Formula	Symmetry	Method	Formation energy per atom [eV atom⁻¹]
WNiPt	Pnma	r2SCAN	-0.21
ordered Zr$_{1.5}$Ti$_{1.5}$W$_{2}$Se$_{4.5}$S$_{5.5}$	P3	r2SCAN+rVV10	-1.23